Q: What does optB88-vdW//r²SCAN+rVV10 give for the reaction Ta(NMe2)5 → Ta(NMe2)4* + NMe2* (Ta(NMe2)5 = pentakis(dimethylamido)tantalum) on clean TiN (100) facet (lateral cell area: 1.16 nm²) (remark: not checked against measurements)?
A: The reaction energy to the adsorbed products relative to the separated reactants (annealed surface) is -1.63 eV.

Q: What does r²SCAN-D4//ωB97X-D3(BJ) give for the gas-phase ion-pair dissociation e⁻ + CF₂ClCF₂Cl → CF₂ClCFCl⁺ + F⁻ + e⁻ (parent molecule: 1,2-dichlorotetrafluoroethane) (remark: not checked against measurements)?
A: The 0 K thermochemical threshold energy is 10.17 eV.

Task: estimate the r²SCAN+rVV10 result for single zirconium atom on free-standing graphene with a four-atom vacancy centred on one C with its three neighbours, its 6 edge atoms each bonded to one H (at the top of the penetration barrier).
Answer: normal distance to the central plane of the 2D layer 0.00 Å, Bader charge of Zr 1.44 e, local magnetic moment on the Zr atom from Hirshfeld partitioning 0.14 μ_B, M_tot 0 μ_B, nearest-neighbour Zr–H distance 2.12 Å and nearest-neighbour Zr–C distance 2.20 Å

Task: estimate the r²SCAN result for Y2CdGe2 (P4/mbm) (r2SCAN structure).
Answer: vF (Fermi-surface average) 5.39 ×10⁵ m/s

Q: What does PBE0-D3(BJ)/SMD//B3LYP-D4 give for the aqueous cleavage of the Si-O bond of SiF-O at a corner of the cage Si4O6, whose other corners bear H (a cluster model of SiO2) by F⁻ (3 further explicit waters, etchant at 1 mol/L, associative path) (remark: this method missed its lab check)?
A: The free energy of the pre-reaction complex with respect to the isolated reactants at 25 °C is 40.2 kJ/mol, the Gibbs free energy of the intermediate (adduct) relative to the separated reactants at 25 °C is -12.7 kJ/mol, the relative free energy of TS2 at 25 °C (Si-O cleavage, separated reactants taken as zero) is 2.3 kJ/mol and the free energy of the product complex with respect to the isolated reactants at 25 °C is -76.8 kJ/mol.

Q: What does LAK on r²SCAN geometries give for In₂O₃:Nb (Ia-3, 6.25% of In sites, [Nb] = 1.9×10²¹ cm⁻³) (periodically repeated neutral dopants, site with 6 O neighbors and point symmetry 2, r2SCAN lattice constants of the pristine host, no SOC) (remark: not checked against measurements; another form is close in energy, and other methods may prefer it)?
A: The mean energy of the lowest majority-spin Nb d level in the conduction band (above the valence band edge) is 3.49 eV, the bottom of the lowest majority-spin Nb d level in the conduction band (above the valence band edge) is 3.34 eV, the top of the lowest majority-spin Nb d level in the conduction band (above the valence band edge) is 4.07 eV, the electron filling of the lowest-lying majority-spin niobium d level within the conduction band is 92 % and the share on Nb of the lowest majority-spin Nb d level in the conduction band is 68 %.

Q: What does scalar-relativistic r²SCAN give for a pair of neutral I and Tl atoms in vacuum (zero of energy at infinitely separated atoms, lowest electronic state obtained) (remark: not checked against measurements)?
A: The energy relative to the separated atoms at R = 0.9 Å is 587.2 eV, the energy relative to the separated atoms at R = 1 Å is 372.7 eV and the energy relative to the separated atoms at R = 1.1 Å is 238.6 eV.

Q: What does rev-vdW-DF2 give for Sn substitutional at the Te site of freestanding single-layer 2H-MoTe₂ (remark: a lower bound, as the guest's own compounds aren't counted; not checked against measurements)?
A: The formation energy of the neutral defect (Mo-rich, Sn from α-Sn) is 1.72 eV and the formation energy of the neutral defect (Te-rich, Sn from α-Sn) is 1.98 eV.

Task: estimate the harmonic transition-state theory on r²SCAN+rVV10//rev-vdW-DF2 result for Rh(CH₃)(CO)₂* + H* → Rh(CO)₂* + CH₄* on Rh(211) (remark: the same calculation in rev-vdW-DF2 missed its lab check on barriers; the slab's lower magnetic state isn't used).
Answer: log10 of the forward rate constant in s⁻¹ at 200 °C, per site at unit coverages 3.7, log10 of the forward rate constant in s⁻¹ at 300 °C, per site at unit coverages 5.4, log10 of the forward rate constant in s⁻¹ at 400 °C, per site at unit coverages 6.6 and common logarithm of the rate constant of the back reaction in s⁻¹ per site, at 300 °C and unit coverages 5.5

Task: estimate the RPBE//rev-vdW-DF2 result for the reaction WH(Cp)* → W(Cp)* + H* on W(110).
Answer: barrier height from the adsorbed reactant to the transition state 0.42 eV

Q: What does LAK ΔSCF on r²SCAN geometries give for a Ti atom (bonded to 4 N at 1.98 to 2.13 Å; 3.5 Å from the defect's centre; in the electrode's outer plane) at Al on N's site (2.6 Å into the amorphous HfO2 from the electrode's outer plane) in a stack of amorphous HfO₂ sandwiched between TiN(001) electrodes (remark: atoms' shifts narrowly missed their lab check; one small model of the interface; the stack has a lower, rebuilt form; includes a wider rearrangement of the stack; atoms move off their sites)?
A: The Ti 2p3/2 XPS peak position in binding energy (EF = 0, calibrated to one measured peak) is 454.37 eV and the Ti 2p core-level shift relative to the mean binding energy inside the defect-free electrode is -0.69 eV.

Q: What does LDA give for the polar Pca2₁ phase of HfO₂ with 6.25 cat.% Sm and compensating vacancies on 1.56% of O sites (unstressed, one Hf₃₀Sm₂O₆₃ SQS, +P to −P along the lowest unconstrained path located, 32 f.u. switched) (remark: not checked against measurements)?
A: The ferroelectric switching barrier is 46.8 meV per formula unit.

Task: estimate the HSE06-D3(BJ)//r²SCAN+rVV10 result for the reaction GeH4 → GeH3* + H* on bare Si(100), with buckled dimers (p(2×2)) (1.18 nm² cell) (remark: r2SCAN+rVV10 missed its lab check on barriers; a lower path may exist).
Answer: reaction barrier from the adsorbed state 0.40 eV and transition-state energy relative to the separated reactants -0.21 eV

Q: What does HSE06 on r²SCAN geometries give for an O atom (bonded to 3 Ga; 2.69 Å from the defect) at an O vacancy holding one H (charge -1; as H on metal; the missing O was bonded to 3 Ga; nearest metals Ga at 1.3 Å, Ga at 1.8 Å, Ga at 2.5 Å, Ga at 3.0 Å and Ga at 3.1 Å) in amorphous Ga₂O₃ (a-Ga₂O₃) (remark: such values missed their lab check; a learned potential made the glass; metals trap two of the electrons, and in HSE06 such forms are almost never as stable as charge +1)?
A: The ¹⁷O QCC (C_Q) is 6.19 MHz.

Q: What does ωB97M-V//r²SCAN+rVV10 give for acetone adsorbed on hydroxylated monoclinic ZrO2(-111), with 4.5 bridging OH per nm² (coverage 0.75 per nm², intact) (remark: not checked against measurements; a bond of the surface opens)?
A: The Ead (negative values indicate attraction to the surface) is -1.35 eV.

Task: estimate the HSE06 result for a Ga dangling bond (back-bonds to two As and one O) near Al₂O₃ on In₀.₅Ga₀.₅As(001) with a cation-terminated surface (interface 2: In₀.₅Ga₀.₅As(001)/Al₂O₃, lower In₀.₅Ga₀.₅As face, cation termination, 0.3 Å into In₀.₅Ga₀.₅As) (remark: one site in one model; its depth differs with its charge; this method failed its lab check on Si and SiC).
Answer: defect effective U parameter centered on charge state 0 -0.26 eV

Q: What does HSE06-D3//r²SCAN+rVV10 give for benzene adsorbed on fluorinated α-Al2O3(0001), with 15.3 bridging F per nm² (associative (non-dissociative) adsorption at 0.73 nm⁻²) (remark: not checked against measurements)?
A: The Ead (negative values indicate attraction to the surface) is -0.45 eV.

Q: What does r²SCAN give for an O atom (bonded to 2 In and 1 Zn; to 3 In and 1 Zn without the defect; 2.43 Å from the defect) at an O vacancy (charge +2; the missing O was bonded to 1 In, 1 Ga and 2 Zn; nearest metals Zn at 2.1 Å, In at 2.5 Å, Ga at 2.6 Å, Zn at 2.7 Å and Zn at 3.5 Å) in amorphous indium gallium zinc oxide with an atomic ratio of In:Ga:Zn = 4:2:3 (remark: not checked against measurements; a learned potential made the glass; includes a lasting rearrangement of the glass; without the cell's charged background, about 0.2 eV higher per unit of positive charge; with the core hole its sign may differ)?
A: The O 1s BE shift (initial state only) vs. mean O BE of the defect-free film is 0.50 eV and the defect-induced initial-state shift in the O 1s binding energy of the same atom is -0.01 eV.

Task: estimate the ωB97M-V without VV10//ωB97X-D3(BJ) result for gaseous CoF (name: cobalt monofluoride) (remark: a ground state's spin is unsure; spin-contaminated).
Answer: net dipole moment 4.56 D

Task: estimate the transition-state theory on RPBE//r²SCAN+rVV10 result for the etch step (*Ge)(*GeH)(*Si)SiH + Cl2(g) → (*Ge)(*Si)SiHCl + *GeHCl (Cl2 breaking the Si-Ge dimer bond) on Si₀.₅Ge₀.₅(100)(2×1) with one H per dimer atom (bonded neighbors of one Si in the initial state: H (1.49 Å), Si (2.36 Å), Ge (2.40 Å), Ge (2.45 Å), lateral cell area 1.22 nm²) (remark: r2SCAN+rVV10 missed its lab check on barriers; a lower path may exist; one random arrangement of the alloy).
Answer: log10 of the reaction rate per free site (s⁻¹) from the gas at 1 Torr and 25 °C -5.1, log10 of the reaction rate per free site (s⁻¹) from the gas at 1 Torr and 250 °C -1.6 and log10 of the reaction rate per free site (s⁻¹) from the gas at 1 Torr and 600 °C 0.4

Q: What does r²SCAN+rVV10 give for the reaction Hf(OtBu)4 → Hf(OtBu)3* + OtBu* (Hf(OtBu)4 = tetrakis(tert-butoxo)hafnium) at a full inhibitor layer of butylphosphonic acid (bound by BuPO3H2 → PC4H10O3* + ½ H2; 5.7 per nm²) on clean ruthenium (0001) surface (lateral cell area: 1.57 nm²) (remark: not checked against measurements; a surface atom is drawn up, over an unknown barrier; from a constrained structure, not a true saddle; the reference layer relaxed to a lower form)?
A: The transition-state energy relative to the separated reactants is 6.62 eV, the reaction barrier from the adsorbed state is 7.40 eV and the change in transition-state energy on inhibition, inhibited minus uninhibited, most favourable site on each surface is 9.07 eV.

Q: What does r²SCAN give for hexagonal SiC (4H, P6₃mc) containing 7.6×10²⁰ Ge atoms/cm³ in place of 1.56% of the C atoms (periodic array of neutral dopants, site beside 4 Si (quasi-cubic), at the undoped r2SCAN lattice, site symmetry 3m) (remark: not checked against measurements; another form is close in energy, and other methods may prefer it)?
A: The mean Ge nearest-neighbour bond length is 2.160 Å, the shortest Ge nearest-neighbor distance is 2.160 Å, the longest bond distance from Ge to its first coordination shell is 2.161 Å, the distance of Ge from the ideal lattice position is 0.03 Å, the mean undoped-host bond length at the substitution site is 1.887 Å and the average linear lattice expansion if the cell were free to relax is 0.423 %.

Q: What does RPBE//rev-vdW-DF2 give for cod adsorbed on Al/Ir-terminated IrAl(110) (cod: 1,5-cyclooctadiene) (remark: the same calculation in rev-vdW-DF2 missed its lab check)?
A: The adsorption energy, with more negative values meaning stronger binding is -0.12 eV and the formation energy relative to CH₄(g) and H₂(g) is 9.17 eV.

Task: estimate the scalar-relativistic MP2 result for a pair of neutral He and Mn atoms in vacuum (zero of energy at infinitely separated atoms, lowest electronic state obtained) (remark: not checked against measurements).
Answer: energy relative to the separated atoms at R = 0.6 Å 73.45 eV, energy relative to the separated atoms at R = 0.7 Å 45.95 eV, energy relative to the separated atoms at R = 0.8 Å 29.46 eV, energy relative to the separated atoms at R = 0.9 Å 19.26 eV, energy relative to the separated atoms at R = 1 Å 12.85 eV and energy relative to the separated atoms at R = 1.1 Å 8.800 eV

Q: What does r²SCAN ΔSCF on r²SCAN+rVV10 geometries give for a surface O atom (bonded to Ga, and to Si of the adsorbate; 0.4 Å above the adsorbate-free surface's top heavy atom) beside reacted SiH3(NMe2) (split into C2H8NSi (on O and Zn) and H (on Ga)) on clean amorphous InGaZnO₄ surface (surface coverage 0.86 nm⁻²) (remark: its lab check passed, but had no case like this; one small patch, and a learned potential made the glass; other products may be lower)?
A: The O 1s XPS binding energy referred to the vacuum level of the surface before adsorption and calibrated to a single measured peak is 537.21 eV, the O 1s binding energy shift relative to the substrate peak is 1.17 eV, the ΔBE_initial(O 1s) vs. substrate peak is 0.11 eV and the core-hole screening contribution to the O 1s BE shift relative to the substrate signal is 1.06 eV.

Q: What does r²SCAN give for a missing oxygen atom complexed with yttrium incorporated on the hafnium sublattice (v_O–Y_Hf) in HZO (Pc) (ferroelectric orthorhombic phase with alternating (001) planes of Hf and Zr, q = +1, at the O site neighboring 2 Hf at 2.04–2.13 Å and 1 Zr at 2.17 Å) (remark: such values missed their lab check)?
A: The initial-state O 1s core-level binding energy shift relative to the pristine crystal for an atom 3.7 Å from the defect center is 0.17 eV, the O 1s binding energy shift from the defect-free crystal in the initial-state approximation, for one atom 4.9 Å from the defect centre (lower value of 2 site types at this distance) is 0.29 eV and the initial-state O 1s core-level binding energy shift relative to the pristine crystal, averaged over 2 atoms at 4.9 Å from the defect center (higher value of 2 inequivalent site types at that distance) is 0.40 eV.

Q: What does LAK ΔSCF on r²SCAN geometries give for an In atom (neighbours O at 2.17, 2.19, 2.22, 2.23, 2.23, 2.41 and 2.44 Å; nearest metal In at 3.26 Å; 2.81 Å from the defect) at interstitial H (charge +1; as a hydroxyl; nearest metals In at 2.7 Å, In at 2.8 Å, In at 2.8 Å, Ga at 3.0 Å and In at 3.2 Å) in a-In-Ga-O (cation ratio In:Ga = 3:1) (remark: not checked against measurements; a learned potential made the glass; includes a lasting rearrangement of the glass; without the cell's charged background, about 0.2 eV higher per unit of positive charge)?
A: The XPS chemical shift ΔEb of the In 3d level relative to its mean in the defect-free film is -0.03 eV.

Task: estimate the ωB97M-V//ωB97X-D3(BJ) result for the protolytic ligand substitution of TiI₄(g) with HN(CH₃)₂(g) that produces Ti(N(CH₃)₂)I3(g) and releases HI(g) (remark: this method missed its lab check on transition metals' reaction enthalpies).
Answer: ΔrH(298 K) 10.1 kJ/mol, free enthalpy of reaction ΔrG at 100 °C and 1 bar 9.3 kJ/mol, free enthalpy of reaction ΔrG at 200 °C and 1 bar 9.0 kJ/mol, free enthalpy of reaction ΔrG at 300 °C and 1 bar 8.4 kJ/mol and free enthalpy of reaction ΔrG at 400 °C and 1 bar 7.7 kJ/mol

Task: estimate the transition-state theory on r²SCAN+rVV10 result for bis(cyclopentadienyl)dimethylhafnium adsorbed on amorphous Ta₂O₅ film surface with an areal OH density of 4.7/nm² (1.27 nm² supercell, gas pressure 10 Pa) (remark: not checked against measurements; one patch of a glass that a learned potential made; the slab has a lower form).
Answer: log10 of the equilibrium site occupancy (fraction of sites) by the intact molecule at 250 °C, neglecting reactions -2.5

Q: What does B3LYP-D4/C-PCM give for the intermediate in the aqueous cleavage of the Si-O bond of Si(OH)2-O in the ring Si(OH)2O(Si(OH)2O) (a cluster model of strained SiO2) by F⁻ (3 further explicit waters, etchant at 1 mol/L, associative path; at this point: adduct)?
A: The Si–O(leaving group) distance is 1.871 Å, the length of the new Si-F bond is 1.694 Å and the new bond–leaving group bond angle is 173 deg.

Q: What does scalar-relativistic ωB97M-V give for an isolated pair of neutral Ar and Ru atoms (lowest electronic state found, head-on collision, by centre-of-mass energy) (remark: not checked against measurements)?
A: The minimum internuclear distance at a collision energy of 1000 eV is 0.563 Å and the minimum internuclear distance at a collision energy of 3000 eV is 0.3853 Å.

Q: What does LDA give for 4H-structured YScO₃ (at equilibrium lattice parameters) (remark: not checked against measurements; the 4H hexagonal cell is probably only metastable; the 4H hexagonal cell's phonons weren't tested)?
A: The excess energy over the perovskite form is 501.4 meV per formula unit.